Simulation summary

GGA-PBEsol predicts that ZnCo₂Ce₂ (space group Cmce) has a log₁₀(T_K/K) of 3.9, a Ce 4f⁰ weight in the Kondo model of 41 % and a 4f hybridization strength averaged over the 3 eV below the Fermi level of 319 meV.